{"formula": "amorphous In-Ga-Zn-O (In:Ga:Zn = 2:1:2)", "case": "O atom (bonded to 1 In, 1 Ga and 1 Zn; 3.60 Å from the defect) at an O vacancy with one H 3.5 Å away (charge -1; as H on metal; the missing O was bonded to 2 In and 1 Zn; the metals nearest to the vacant site are In at 1.6 Å, Zn at 1.7 Å, Zn at 1.8 Å, In at 3.6 Å and Zn at 4.0 Å)", "xc": "r²SCAN", "remark": "not checked against measurements; a learned potential made the glass; metals trap two of the electrons, and in HSE06 such forms are almost never as stable as charge +1; without the cell's charged background, about 0.2 eV higher per unit of positive charge; with the core hole its sign may differ", "initial-state O 1s binding-energy shift (relative to its element's mean in the defect-free film) [eV]": -0.11, "initial-state O 1s binding-energy shift (relative to the same atom without the defect) [eV]": -0.04}
{"formula": "amorphous In-Ga-Zn oxide (In:Ga:Zn = 1:4:1)", "case": "O atom (bonded to 1 Ga and 2 Zn; to 2 Ga and 2 Zn without the defect; 2.79 Å from the defect) at interstitial H (charge -1; as a hydroxyl; nearest metals Ga at 2.3 Å, Ga at 2.5 Å, Ga at 2.5 Å, Ga at 2.9 Å and In at 3.3 Å)", "xc": "r²SCAN", "remark": "not checked against measurements; a learned potential made the glass; metals trap two of the electrons, and in HSE06 such forms are almost never as stable as charge +1; includes a lasting rearrangement of the glass; without the cell's charged background, about 0.2 eV higher per unit of positive charge; with the core hole its sign may differ", "initial-state O 1s binding-energy shift (relative to its element's mean in the defect-free film) [eV]": -0.59, "initial-state O 1s binding-energy shift (relative to the same atom without the defect) [eV]": -0.35}
{"formula": "amorphous In-Ga-Zn-O (In:Ga:Zn = 10:1:1)", "case": "O atom (bonded to 3 In; 3.14 Å from the defect) at an O vacancy holding two H (charge +2; as one H on metal and a hydroxyl; the missing O was bonded to 2 Ga and 1 Zn; nearest metals Ga at 1.8 Å, Zn at 1.9 Å, Ga at 2.8 Å, Ga at 3.2 Å and In at 3.5 Å)", "xc": "r²SCAN", "remark": "not checked against measurements; a learned potential made the glass; without the cell's charged background, about 0.2 eV higher per unit of positive charge; with the core hole its sign may differ", "initial-state O 1s binding-energy shift (relative to its element's mean in the defect-free film) [eV]": -0.41, "initial-state O 1s binding-energy shift (relative to the same atom without the defect) [eV]": 0.18}
{"formula": "amorphous In-Ga-Zn-O (In:Ga:Zn = 2:3:1)", "case": "O atom (bonded to 3 Ga; 2.56 Å from the defect) at an O vacancy holding one H (charge -1; as H on metal; the missing O was bonded to 1 In and 2 Ga; nearest metals Ga at 1.7 Å, In at 1.8 Å, Ga at 2.1 Å, Ga at 3.0 Å and Ga at 3.5 Å)", "xc": "r²SCAN", "remark": "not checked against measurements; a learned potential made the glass; the structure isn't a minimum in HSE06; metals trap two of the electrons, and in HSE06 such forms are almost never as stable as charge +1; includes a lasting rearrangement of the glass; without the cell's charged background, about 0.2 eV higher per unit of positive charge; with the core hole its sign may differ", "initial-state O 1s binding-energy shift (relative to its element's mean in the defect-free film) [eV]": 0.71, "initial-state O 1s binding-energy shift (relative to the same atom without the defect) [eV]": 0.26}
{"formula": "In-Zn-O in the amorphous phase (In:Zn at. ratio 1:2)", "case": "O atom (bonded to 1 In and 3 Zn; 2.69 Å from the defect) at interstitial H (charge -1; as a hydroxyl; nearest metals Zn at 2.4 Å, Zn at 2.4 Å, Zn at 2.4 Å, Zn at 2.4 Å and In at 2.5 Å)", "xc": "r²SCAN", "remark": "not checked against measurements; a learned potential made the glass; it may ionize in a larger cell; metals trap two of the electrons, and in HSE06 such forms are almost never as stable as charge +1; without the cell's charged background, about 0.2 eV higher per unit of positive charge; with the core hole its sign may differ", "initial-state O 1s binding-energy shift (relative to its element's mean in the defect-free film) [eV]": 0.01, "initial-state O 1s binding-energy shift (relative to the same atom without the defect) [eV]": -0.16}
{"formula": "In-Ga-O in the amorphous phase (In:Ga at. ratio 1:1)", "case": "O atom (bonded to 2 In and 1 Ga; 2.95 Å from the defect) at an O vacancy (charge 0; the missing O was bonded to 3 In and 1 Ga; nearest metals In at 1.7 Å, Ga at 1.8 Å, In at 2.2 Å, In at 2.6 Å and Ga at 3.0 Å)", "xc": "r²SCAN", "remark": "not checked against measurements; a learned potential made the glass; with the core hole its sign may differ", "initial-state O 1s binding-energy shift (relative to its element's mean in the defect-free film) [eV]": -0.31, "initial-state O 1s binding-energy shift (relative to the same atom without the defect) [eV]": -0.14}
{"formula": "amorphous In-Ga-Zn-O (In:Ga:Zn = 2:1:1)", "case": "O atom (bonded to 4 In; 3.75 Å from the defect) at interstitial H (charge -1; as a hydroxyl; nearest metals Zn at 2.6 Å, In at 2.7 Å, In at 3.0 Å, In at 3.1 Å and In at 3.1 Å)", "xc": "r²SCAN", "remark": "not checked against measurements; a learned potential made the glass; metals trap two of the electrons, and in HSE06 such forms are almost never as stable as charge +1; includes a lasting rearrangement of the glass; without the cell's charged background, about 0.2 eV higher per unit of positive charge; with the core hole its sign may differ", "initial-state O 1s binding-energy shift (relative to its element's mean in the defect-free film) [eV]": -0.20, "initial-state O 1s binding-energy shift (relative to the same atom without the defect) [eV]": -0.22}
{"formula": "amorphous In-Ga-Zn-O (In:Ga:Zn = 1:2:1)", "case": "O atom (bonded to 2 Ga and 1 Zn; 3.24 Å from the defect) at an O vacancy with one H 3.5 Å away (charge -1; as H on metal; the missing O was bonded to 1 In and 2 Ga; the metals nearest to the vacant site are In at 1.5 Å, Ga at 1.7 Å, In at 2.6 Å, Ga at 2.9 Å and Ga at 3.2 Å)", "xc": "r²SCAN", "remark": "not checked against measurements; a learned potential made the glass; metals trap two of the electrons, and in HSE06 such forms are almost never as stable as charge +1; without the cell's charged background, about 0.2 eV higher per unit of positive charge; with the core hole its sign may differ", "initial-state O 1s binding-energy shift (relative to its element's mean in the defect-free film) [eV]": -0.22, "initial-state O 1s binding-energy shift (relative to the same atom without the defect) [eV]": -0.10}
{"formula": "amorphous In-Ga-Zn oxide (In:Ga:Zn = 5:1:6)", "case": "O atom (bonded to 1 In, 1 Ga and 1 Zn; 2.89 Å from the defect) (the higher in shift of 2 such) at an O vacancy (charge 0; the missing O was bonded to 4 Zn; nearest metals Zn at 1.6 Å, Zn at 1.6 Å, Zn at 1.7 Å, Zn at 2.1 Å and Ga at 3.5 Å)", "xc": "r²SCAN", "remark": "not checked against measurements; a learned potential made the glass; with the core hole its sign may differ", "initial-state O 1s binding-energy shift (relative to its element's mean in the defect-free film) [eV]": 0.37, "initial-state O 1s binding-energy shift (relative to the same atom without the defect) [eV]": -0.07}
{"formula": "amorphous In-Ga-Zn-O (In:Ga:Zn = 3:1:1)", "case": "O atom (bonded to 3 In and 1 Ga; 2.71 Å from the defect) at an O vacancy with one H 2.7 Å away (charge -1; as H on metal; the missing O was bonded to 4 In; the metals nearest to the vacant site are In at 1.9 Å, In at 2.3 Å, In at 2.6 Å, In at 2.7 Å and In at 2.8 Å)", "xc": "r²SCAN", "remark": "not checked against measurements; a learned potential made the glass; it may ionize in a larger cell; metals trap two of the electrons, and in HSE06 such forms are almost never as stable as charge +1; without the cell's charged background, about 0.2 eV higher per unit of positive charge; with the core hole its sign may differ", "initial-state O 1s binding-energy shift (relative to its element's mean in the defect-free film) [eV]": 0.26, "initial-state O 1s binding-energy shift (relative to the same atom without the defect) [eV]": -0.43}
{"formula": "Ga-Zn-O in the amorphous phase (Ga:Zn at. ratio 5:1)", "case": "O atom (bonded to 3 Ga; 3.00 Å from the defect) at an O vacancy (charge 0; the missing O was bonded to 3 Ga; nearest metals Ga at 1.5 Å, Ga at 1.6 Å, Ga at 2.2 Å, Ga at 3.1 Å and Zn at 3.5 Å)", "xc": "r²SCAN", "remark": "not checked against measurements; a learned potential made the glass; with the core hole its sign may differ", "initial-state O 1s binding-energy shift (relative to its element's mean in the defect-free film) [eV]": -0.10, "initial-state O 1s binding-energy shift (relative to the same atom without the defect) [eV]": -0.09}
{"formula": "amorphous In-Ga-Zn-O (In:Ga:Zn = 5:1:3)", "case": "O atom (bonded to 2 In and 1 Ga; 3.79 Å from the defect) at an O vacancy with one H 3.7 Å away (charge +1; as H on metal; the missing O was bonded to 3 In and 1 Zn; the metals nearest to the vacant site are Zn at 1.6 Å, In at 2.1 Å, In at 2.6 Å, Zn at 3.0 Å and In at 3.0 Å)", "xc": "r²SCAN", "remark": "not checked against measurements; a learned potential made the glass; without the cell's charged background, about 0.2 eV higher per unit of positive charge; with the core hole its sign may differ", "initial-state O 1s binding-energy shift (relative to its element's mean in the defect-free film) [eV]": -0.15, "initial-state O 1s binding-energy shift (relative to the same atom without the defect) [eV]": 0.09}